Within r2SCAN with HSE06 band edges, H at an interstitial site in chalcopyrite Ga₀.₅Al₀.₅P is found to have a transition level above valence band (+1/-1) of 1.20 eV and a transition level below conduction band (+1/-1) of 1.08 eV.